DFT results

* zirconium sulfide Zr5S2 (C2/c, No. 15), (001) slab, 9.6 Å slab: r²SCAN+SOC density of electronic states g(E) within roughly 0.2 eV on either side of the Fermi level 0.873 states/eV per atom
* In5P4As (R-3m), (11-20) surface, 5.8 Å film: PBEsol density of electronic states g(E) within roughly 0.2 eV on either side of the Fermi level 0.664 states/eV per atom
* W-Mo compound W5Mo (P4/mmm, No. 123), (110) slab, 4.5 Å slab: r²SCAN+SOC (remark: doubtful) density of electronic states g(E) within roughly 0.2 eV on either side of the Fermi level 0.848 states/eV per atom
* titanium molybdenum carbide TiMoC (R3m, No. 160), (11-20) slab, 6.0 Å slab: r2SCAN density of electronic states g(E) within roughly 0.2 eV on either side of the Fermi level 0.819 states/eV per atom
* B19 PdTi (Pmma, No. 51), (100) slab, 13.6 Å slab: TASK density of electronic states g(E) within roughly 0.2 eV on either side of the Fermi level 1.020 states/eV per atom
* zirconium nitride Zr4N5, (100) film, approx. thickness 11 Å, C instead of the outermost N: WC density of electronic states g(E) within roughly 0.2 eV on either side of the Fermi level 0.147 states/eV per atom
* Ti-Mo compound TiMo6 (Fmmm, No. 69), (100) slab, 7.8 Å slab: N12 density of electronic states g(E) within roughly 0.2 eV on either side of the Fermi level 1.024 states/eV per atom
* RhPd3 (I4/mmm), (100) surface, 3.9 Å film: r2SCAN density of electronic states g(E) within roughly 0.2 eV on either side of the Fermi level 1.315 states/eV per atom, spin polarization near the Fermi level -43.95 %, maximum spin magnetic moment on a single atom 1.412 μB
* Al2PAs (P-6m2, No. 187), (11-20) slab, 10.9 Å slab: LDA (remark: doubtful) density of electronic states g(E) within roughly 0.2 eV on either side of the Fermi level 0.293 states/eV per atom
* zirconium manganese aluminum silicide Zr3MnAl3Si2 (P-62m, No. 189), (10-10) slab, 17.0 Å slab: r2SCAN density of electronic states g(E) within roughly 0.2 eV on either side of the Fermi level 0.421 states/eV per atom
* TiHfSe2Te2 (Cm, No. 8), sheet, 2L: r²SCAN+D3(BJ) density of electronic states g(E) within roughly 0.2 eV on either side of the Fermi level 0.211 states/eV per atom
* Sr-Bi compound Sr2Bi3 (Immm, No. 71): HSE06 density of electronic states g(E) within roughly 0.2 eV on either side of the Fermi level 0.389 states/eV per atom
* B2 ZnSc, (110) slab, 9.3 Å slab: PBEsol density of electronic states g(E) within roughly 0.2 eV on either side of the Fermi level 1.309 states/eV per atom
* La-Pb compound LaPb (I4_1/amd, No. 141), (001) slab, 22.1 Å slab: HSE06 density of electronic states g(E) within roughly 0.2 eV on either side of the Fermi level 0.437 states/eV per atom
* MoSi3C4 (Cm, No. 8), (010) slab, 7.7 Å slab: PBEsol density of electronic states g(E) within roughly 0.2 eV on either side of the Fermi level 0.338 states/eV per atom
* Mo-Rh-Pt compound MoRhPt (I4mm, No. 107), (110) slab, 5.8 Å slab: r2SCAN density of electronic states g(E) within roughly 0.2 eV on either side of the Fermi level 1.152 states/eV per atom